First-principles data

1. Ga vacancy with added 2 H near the interface of amorphous SiO2 on amorphous InGaZnO4 (model 2), 2.4 Å into the a-InGaZnO₄ from interface 1: TASK (remark: one site in one model; one charge is only metastable; includes a wider rearrangement of the stack; the same calculation in HSE06 missed its lab check) transition level above valence band of amorphous InGaZnO4 (0/-1) -0.17 eV
2. O-deficient site (V_O) with added H close to the a-Al₂O₃/a-InGaZnO₄ interface, 0.6 Å into the a-Al₂O₃ from interface 1: DFT-HSE06 (remark: one site in one model; one charge is only metastable; the passivant doesn't stay bonded at the defect; its depth differs with its charge; this method missed its lab check) transition level above valence band of amorphous InGaZnO4 (+3/+1) 3.40 eV